Calculations on a (110)-oriented Sc5IrZn4 surface in P4/mmm, tetragonal (d_slab = 9.3 Å) with HSE yield a density of states within about 0.2 eV of the Fermi level of 0.659 states/eV per atom.

Calculations on Ca2MgTe2S in Immm, orthorhombic with SevenNet-0 (machine-learned potential) yield a shear modulus (Hill average) of 22.04 GPa, a Young's modulus (Hill average) of 56.50 GPa, a highest zone-centre vibration of the computed cell of 240.0 cm⁻¹, a Poisson's ratio (Hill average) of 0.281, a longitudinal speed of sound in a polycrystal of 4.342 km/s and a transverse speed of sound in a polycrystal of 2.394 km/s.

With HSE, we obtain for the neutral V(Ca) defect (5-fold site) in Ca5Ge3 in I4/mcm, tetragonal (calculated in a cell of 32 atoms) (remark: doubtful: the average over energy may be far from the value at the Fermi level itself, and can even change the other way) a density of states within about 0.4 eV of the Fermi level of 0.401 states/eV per atom.

Calculations on the neutral V(Na) defect in CsRbNa2S2 in P4mm, tetragonal (calculated in a cell of 48 atoms) with GGA-PBEsol yield a computed widest gap near the Fermi level of 2.416 eV and a computed gap between filled and empty levels of 0.000 eV.

With optB88-vdW, we obtain for a two-dimensional crystal of Sn2PtSe6 in P-31m, trigonal (number of layers: 1) an ionization energy of 6.2 eV.

Calculations on the neutral V(P) defect (site 1 of 2) in Ga3NP2 in R3, rhombohedral (calculated in a cell of 24 atoms) with HLE17 yield a computed gap between filled and empty levels of 0.000 eV.

Calculations on a (001)-oriented surface of Tl2CO3 (thallous carbonate) in C2/m, monoclinic (d_slab = 12.8 Å) with TM yield an electron affinity of 2.7 eV.

With GGA-PBEsol, we obtain for a (10-10)-oriented HfMn2 surface in P63/mmc, hexagonal (d_slab = 4.2 Å) a mean distance to the nearest neighbour of 2.484 Å, a distance between the film's outermost nuclei of 3.144 Å and a shortest distance between two atoms of 2.306 Å.